{"compound": "bare amorphous Al2O3", "system": "surface Al atom (bonded to 5 O; 2.4 Å below the adsorbate-free surface's top heavy atom) beside intact adsorbed PH3, coverage 0.90 per nm²", "method": "PBEsol ΔSCF on r²SCAN+rVV10 geometries", "remark": "its lab check passed, but had no case like this; one small patch, and a learned potential made the glass", "aluminum 2p3/2 core-electron binding energy shift (ΔCEBE) from the same level in the substrate [eV]": 0.25}
{"compound": "AlN(10-10), with one NH2 on each top Al and one H on each top N", "system": "surface Al atom (bonded to 3 N, and to F of the adsorbate; 1.8 Å below the adsorbate-free surface's top heavy atom) beside reacted WF6 (split into F5H2NW (with NH2 from the slab, on N) and F (on Al)), coverage 1.08 per nm²", "method": "PBEsol ΔSCF on r²SCAN+rVV10 geometries", "remark": "its lab check passed, but had no case like this; other products may be lower", "aluminum 2p3/2 core-electron binding energy shift (ΔCEBE) from the same level in the substrate [eV]": 0.31}
{"compound": "bare NiAl(110)", "system": "surface Al atom (bonded to 6 Ni and 2 Al, and to Cl of the adsorbate; 0.1 Å above the adsorbate-free surface's top heavy atom) beside intact adsorbed WOCl4, coverage 1.08 per nm²", "method": "r²SCAN ΔSCF on r²SCAN+rVV10 geometries", "remark": "its lab check passed, but had no case like this; partly dissociated, with a bond stretched by over 18%", "aluminum 2p3/2 core-electron binding energy shift (ΔCEBE) from the same level in the substrate [eV]": 0.40, "Al 2p3/2 initial-state shift vs. the substrate line [eV]": 0.44, "Al 2p3/2 core-level shift from the substrate line (final-state part only) [eV]": -0.04}
{"compound": "hydroxylated wurtzite ZnO(0001), with 5.6 bridging OH per nm²", "system": "Al atom (in C4H10AlO; bonded to O and C, and to 2 O of the surface) of the adsorbed product of the step O-H* + AlMe2(OiPr) → O-AlMe(OiPr)* + CH4, coverage 0.92 per nm²", "method": "r²SCAN ΔSCF on r²SCAN+rVV10 geometries", "remark": "not checked against measurements; the slab has an unscreened polarization field; the product may have lower forms", "Al 2p3/2 binding energy shift vs. gaseous dimethylaluminum isopropoxide (reference Al bonded to O and 2 C) [eV]": -3.30, "initial-state part of the Al 2p3/2 shift (relative to Al bonded to O and 2 C in gaseous AlMe2(OiPr)) [eV]": -2.07, "Al 2p3/2 final-state (relaxation) shift relative to Al bonded to O and 2 C in gas-phase DMAI [eV]": -1.23}